According to DFT-LDA, GeSb$_2$Se$_2$Te$_2$ (R3m, #160) has a reciprocal of the direction-averaged inverse hole effective mass of 0.163 mₑ. According to HSE06 hybrid DFT, Cd$_2$ZnHgTe$_4$ (Cm, #8) (remark: doubtful: it includes the strain energy of another functional's geometry) has an E$_{mix}$ (ref. CdHgTe$_2$ and CdZnTe$_2$, both Cm) of 3.829 meV/atom. At the DFT (PBEsol) level, the (010) surface of TiO2-II (Pbcn) (8.2 Å film) shows a mean nearest-neighbor separation of 1.838 Å, a film thickness (nucleus to nucleus) of 7.047 Å and a min. internuclear distance of 1.800 Å. According to PET-OMAD-S (machine-learned potential), the (11-20) surface plane of GaAlNAs (P3m1, #156) (film 5.4 angstroms in thickness) has a surface formation energy of 0.46 J m-2. According to DFT (PBE), a 2D form of SnPbSe$_2$ has a lattice parameter a of 4.342 Å, a length of lattice vector b of 4.413 Å, a mean nearest-neighbor separation of 2.772 Å, an out-of-plane distance between the outermost atoms of 2.797 Å and an average distance between Pb and its 3 nearest neighbours of 2.954 Å. According to DFT (PBEsol), a 2D form of MoSSe (P-3m1, #164) (1L nanosheet) (remark: doubtful) has an electron affinity of 3.55 eV. According to DFT (PBEsol), Ag$_\text{Mg}$ in MgW (Cmmm, #65) (1-in-18 doping, with -1% equibiaxial strain parallel to (010)) has a substitution energy of -0.06 eV. At the DFT (PBE) level, Lu$_2$Y$_2$N$_3$F$_3$ (Pm, #6) shows a formation energy of -2.54 eV per atom. At the revPBE+D3(BJ) level, neutral V$_\text{Al}$ (4-fold site) in BaAl$_4$ (I4/mmm, #139) (25-atom supercell at +1.5% equibiaxial strain parallel to (001), Al-rich growth conditions) (remark: doubtful: it includes the strain energy of another functional's geometry) shows a formation energy of 1.31 eV. According to r2SCAN meta-GGA, the (110) surface of CuTe (Fm-3m) (9.5 Å film) has an E$_{vac}$ − E$_F$ of 4.71 eV. At the PBE+D3(BJ) level, Cd$_\text{Al}$ (site 2 of 3) in ordered Ga$_{0.625}$Al$_{0.375}$Se (P3m1, #156) (16.7% Cd substitution) shows a lattice parameter a of 3.767 Å, a length of lattice vector c of 31.96 Å, an average distance from the impurity site to the 4 nearest atoms of 2.621 Å and a change in cell volume per atom of 0.309 %. According to rSCAN, As substituting for S (site 5 of 5) in Mg2Zn4S5Se (P3m1) (1 in 15) has a calculated largest spacing between adjacent energy levels near the Fermi level of 1.775 eV and a calculated E$_{LUMO}$ − E$_{HOMO}$ of 0.000 eV. At the SCAN level, cubic BaMoO$_3$ shows a density of electronic states g(E) within roughly 0.4 eV on either side of the Fermi level of 0.414 states/eV per atom. According to DFT (PBE), a (010) film of PdAuSn8 (about 12 Å thick (on the ordered crystal's own axes), with Sb for the outermost Sn) has an E$_{vac}$ − E$_F$ of 4.25 eV. According to DFT (PBEsol), Pb2RuTaO6 (P4/mmm) has a lattice parameter a of 4.000 Å, a length of lattice vector c of 7.956 Å, a theoretical density of 10.34 g/cm³, a mean nearest-neighbor separation of 2.120 Å and an average distance between Ru and its 6 nearest neighbours of 2.006 Å. At the PBE+D3 level, Bi2Sb2Se3Te3 (Cm) shows a reciprocal of the direction-averaged inverse hole effective mass of 0.416 mₑ.